Calculated properties

formula, space group, case, method, result
ordered BiTa0.5Nb0.5O4, "P2/c, no. 13", -, SevenNet-l3i5+D3(BJ) (machine-learned potential), bulk modulus 125 GPa
Mg2ScPd9, "R-3m, no. 166", at p = 8 GPa, PET-OMat-S (machine-learned potential), volume 16.4 Å³ per atom
CCl2F2, "Fdd2, no. 43", at p = 1 GPa, HSE06+D3, calculated smallest direct gap 7.568 eV
In2AlP2As, P3m1, -0.8% biaxial strain in the (0001) plane, GGA-PBEsol, mean electron effective mass 0.07 electron masses